DFT results

r²SCAN gives a pair made of an O-site vacancy and C at the Si position in alpha-quartz SiO2 (charge -2, C1 symmetry, local vibrational mode: the only one, mostly of atoms other than the defect's C, in a phonon gap) (remark: its lab check passed, but had no case like this; the structure may be metastable in r2SCAN) a wave number within the harmonic approximation of 965 cm⁻¹ and a harmonic vibrational wavenumber after ¹²C → ¹³C isotopic substitution of the defect's C of 960 cm⁻¹.

PBEsol predicts that the band of the Si-H stretch of SiH2 bonded to Ge and Si (2 modes per cell) at the reacting site after the step Si2H6(g) → Si2H5* + H* (at two bonded surface atoms (bare Ge and bare Ge)) on Si(110) covered with hydrogen except at the reacting site (1.3 nm² surface cell) (remark: the product may have lower forms) has an ω_harm (intensity-weighted mean) of 2104 cm⁻¹.

RPBE at r2SCAN's lattice gives interstitial N next to interstitial N in monoclinic HfO2 (P21/c) (charge +2, at a 3-fold site of O, C1 symmetry, local vibrational mode: the 3rd highest of 4) (remark: its lab check passed, but had no case like this) a wave number within the harmonic approximation of 1040 cm⁻¹.

r2SCAN+rVV10 predicts that the band of the N-H stretch of weakly hydrogen-bonded NH bonded to Hf and Si (one mode per cell) at the reacting site after the step N-H* + Hf(NMe2)4 → N-Hf(NMe2)3* + HNMe2 on β-Si3N4(0001) with 6.0 NH2 and 6.0 NH per nm² (1.5 nm² cell) (remark: such values missed their lab check in r2SCAN+rVV10; the product may have lower forms) has a wave number (harmonic) of 3524 cm⁻¹ and a harmonic wavenumber with deuterium substituted for hydrogen of 2575 cm⁻¹.